According to r²SCAN+U+rVV10, K2NiF4-type K2FeF4 has a magnetic moment of 0.00 μB/atom.